First-principles data

Cu3 Ga8 Zn2 (#10) was studied in r2SCAN, where its real part of the dielectric constant at a wavelength of 633 nm equals -27 and its imaginary part of the dielectric function at 633 nm equals 31.